{"formula": "orthorhombic ZnMgO2", "sg": "Pmc2_1", "case": "chlorine interstitial defect (Cl_i), alloy with an ordered atomic arrangement", "xc": "r2SCAN with HSE06 band edges", "remark": "a lower state may be missing; a further charge may be stable; the guest may have taken a host atom's site", "highest stable charge state [e]": 1, "lowest charge state that is stable [e]": -1}
{"formula": "p(2×2)-O on Ir(111) at a quarter monolayer in fcc hollows", "case": "band of the bend of CH bonded to two C and Ir (mixed with the C-C stretch of CH bonded to two C and Ir; the 5th highest in wavenumber of 6 such; 4 modes per cell) at the reacting site after the step RuCp2 → Ru(C5H5)* + C5H5*, simulation cell of 1.0 nm²", "xc": "r2SCAN+rVV10", "remark": "the product may have lower forms", "contrib. of named motion to band [%]": 71}
{"formula": "In on Si's site near the interface of amorphous SiO2 on amorphous InGaZnO4", "case": "0.2 Å into the amorphous SiO2 from interface 1, at a site bonded to 4 O", "xc": "HSE06", "remark": "one site in one model", "net spin magnetic moment in charge state 0 [Bohr magnetons]": 1, "nearest-neighbour distance of the In atom (In–O), q = 0 [Å]": 1.953, "IAO charge of the In atom, charge state 0 [e]": 1.25, "largest local magnetic moment by Hirshfeld analysis, on O, charge state 0 [Bohr magnetons]": 0.62}
{"formula": "reaction Rh(hfac)(CO)2* → Rh(CO)2* + hfac* on Rh(111) precovered with 4.5 C2H5 per nm²", "case": "1.57 nm² cell, hfac: hexafluoroacetylacetonate", "xc": "optB88-vdW//rev-vdW-DF2", "remark": "the same calculation in rev-vdW-DF2 missed its lab check on clean surfaces' barriers", "reaction barrier measured from the adsorbed reactant [eV]": 2.06, "transition-state energy relative to the gas-phase reactant [eV]": -0.35, "coverage-induced shift of the transition-state energy from its clean-surface value, both relative to the gas phase [eV]": 2.17}